Simulation summary

Q: What does rev-vdW-DF2 give for CH3* on Al-terminated θ-CuAl2(001) with 2.2 hfac/nm² (1.83 nm² cell, hfac: hexafluoroacetylacetonate) (remark: the surface itself rearranges; the layer rearranges into a lower form than its reference; the search may have missed a lower arrangement of the layer)?
A: The net Bader charge on the adsorbate is -0.66 e, the work function change on adsorption is 0.00 eV and the highest harmonic wavenumber of the adsorbate is 3042 cm-1.

Q: What does rev-vdW-DF2 give for CH3OH on the (211) surface of iridium precovered with 1.8 CH2CHCH2 species per nm² (in-plane cell area 1.09 nm²)?
A: The net Bader charge on the adsorbate is 0.05 e, the work function change on adsorption is -0.20 eV and the highest harmonic wavenumber of the adsorbate is 3241 cm-1.

Q: What does rev-vdW-DF2 give for HCOOH adsorbed on Mo(110) precovered with 2.3 acac per nm² (1.75 nm² cell, acac: acetylacetonate) (remark: the layer has a lower arrangement that the search missed)?
A: The net Bader charge on the adsorbate is -0.91 e, the work function change on adsorption is -0.02 eV and the highest harmonic wavenumber of the adsorbate is 3471 cm-1.

Q: What does rev-vdW-DF2 give for CoCp(CO)2 adsorbed on Co/Si-terminated CoSi(100) precovered with 14.1 Si per nm² (in-plane cell area 1.56 nm²) (remark: the surface itself rearranges)?
A: The net Bader charge on the adsorbate is -2.10 e, the work function change on adsorption is -0.40 eV and the highest harmonic wavenumber of the adsorbate is 3158 cm-1.

Task: estimate the rev-vdW-DF2 result for SiFI adsorbed on the Co/Si termination of CoSi2(110).
Answer: net Bader charge on the adsorbate 0.08 e, work function change on adsorption (one adsorbate per 1.21 nm²) -0.07 eV and highest harmonic wavenumber of the adsorbate 841 cm-1

Q: What does rev-vdW-DF2 give for (CH3)2NNH2 on Cp-precovered Rh(111) (1.9 Cp/nm²) (in-plane cell area 1.57 nm²)?
A: The net Bader charge on the adsorbate is 0.12 e, the work function change on adsorption is -0.19 eV and the highest harmonic wavenumber of the adsorbate is 3204 cm-1.

Q: What does rev-vdW-DF2 give for adsorbed CN on Al-terminated NiAl(100)?
A: The net Bader charge on the adsorbate is -2.53 e, the work function change on adsorption (one adsorbate per 1.0 nm²) is 0.11 eV and the highest harmonic wavenumber of the adsorbate is 1136 cm-1.

Q: What does rev-vdW-DF2 give for CHCHCC adsorbed on Al/Cu-terminated η2-CuAl(001) (axes b < c < a)?
A: The net Bader charge on the adsorbate is -1.76 e, the work function change on adsorption (one adsorbate per 1.23 nm²) is 0.08 eV and the highest harmonic wavenumber of the adsorbate is 3033 cm-1.

Task: estimate the rev-vdW-DF2 result for SiH3Cl/PtSi(011) (b < a < c setting, Si-terminated) with 6.3 Cl/nm² preadsorbed (in-plane cell area 1.58 nm²).
Answer: net Bader charge on the adsorbate -0.01 e, work function change on adsorption 0.12 eV and highest harmonic wavenumber of the adsorbate 2196 cm-1

Q: What does rev-vdW-DF2 give for SiH3SiH2 adsorbed on Ni-terminated δ-Ni2Si(100) (axes b < a < c) precovered with 22.9 Ni per nm² (in-plane cell area 1.05 nm²) (remark: a pose with a barely broken bond is lower; an adsorbed state may be short-lived)?
A: The net Bader charge on the adsorbate is 0.22 e, the work function change on adsorption is -0.13 eV and the highest harmonic wavenumber of the adsorbate is 2127 cm-1.

Q: What does rev-vdW-DF2 give for Ir(cyclo[CCHCHCHCH]) adsorbed on Si-terminated IrSi(011) (axes b < a < c) precovered with 15.3 Si per nm² (in-plane cell area 1.57 nm²) (remark: an adsorbed state may be short-lived; the layer is metastable)?
A: The net Bader charge on the adsorbate is -1.95 e, the work function change on adsorption is -0.48 eV and the highest harmonic wavenumber of the adsorbate is 3155 cm-1.

Q: What does r2SCAN+rVV10 give for acetic acid adsorbed on bare 4H-SiC(11-20) (not dissociated, surface concentration 0.93E14 cm-2) (remark: at best metastable, as a reacted form is lower in r2SCAN+rVV10)?
A: The net Bader charge on the adsorbate is -0.77 e and the vacuum level shift on adsorption is -0.38 eV.